Task: estimate the HSE06 result for AuCu3 in P63/mmc (fixed PdCu3 cell).
Answer: DOS within ~0.2 eV of EF 0.241 states/eV per atom

Q: What does PBEsol+SOC give for MnAu5 in P-62m (at 6 GPa)?
A: The DOS within ~0.2 eV of EF is 0.423 states/eV per atom, the largest atomic spin magnetic moment is 3.942 Bohr magnetons and the largest absolute orbital contribution to an atom's magnetic moment is 0.066 Bohr magnetons.

Task: estimate the r2SCAN+rVV10 result for Ru2GeGa in P4/mmm.
Answer: DOS within ~0.2 eV of EF 0.521 states/eV per atom and average Fermi velocity 4.992 10⁵ m/s

In the lab, unstrained VPt3 (phase not stated) shows an ordered moment of 1 μB (for V, 1.7 K, atomically ordered).
Q: What does GAM give for VPt3 in Pm-3m (ε = +3% along [001], all other strain components zero)?
A: The DOS within ~0.2 eV of EF is 1.283 states/eV per atom, the average Fermi velocity is 2.139 10⁵ m/s, the near-EF spin polarization is 75.79 %, the largest atomic spin magnetic moment is 1.654 Bohr magnetons, the strain-induced change in total energy is 10.85 meV per atom and the uniaxial normal stress (compression negative) is 7.951 GPa.

Q: What does rev-vdW-DF2 give for Sc2TiCu3 in Cmmm (fixed Sc2TiPd3 cell)?
A: The DOS within ~0.2 eV of EF is 1.133 states/eV per atom, the near-EF spin polarization is 27.04 % and the largest atomic spin magnetic moment is 0.550 Bohr magnetons.

Task: estimate the HSE06 result for VNiGa2 in P4/mmm.
Answer: DOS within ~0.2 eV of EF 0.337 states/eV per atom, average Fermi velocity 5.327 10⁵ m/s, GH 74.51 GPa, Hill-averaged Young's modulus 195.0 GPa, elastic stiffness coefficient c11 286.1 GPa and elastic stiffness coefficient c12 79.80 GPa

Task: estimate the r2SCAN-L result for Sr2Cr2OSe2F2 in I4/mmm (under an applied pressure of 12 GPa).
Answer: DOS within ~0.2 eV of EF 0.283 states/eV per atom, near-EF spin polarization 70.19 % and largest atomic spin magnetic moment 3.515 Bohr magnetons

Task: estimate the v2-sregTM result for TaMo8 in I4/mmm ([001], [100] shear strain component = +0.75%).
Answer: DOS within ~0.2 eV of EF 0.517 states/eV per atom